Calculated properties

Formula, Case, Theory, ¹²¹Sb quadrupolar coupling constant CQ [MHz], Atomic spin population (Voronoi partitioning) [electrons]
rutile O₂Sn, "Sb on the Sn site paired with Al on the Sn site, charge +1, spin 1/2, about C1 symmetry, nucleus: Sb with 6 O at 1.99 to 2.02 Å, part of the defect, 4.14 Å from the atom with the most spin", DD-PBE0 on HSE06 geometries, -63.3, 0.000